First-principles data

crystal, space group, method, K_0 [GPa]
TiWB2, Amm2, DFT (r2SCAN), 294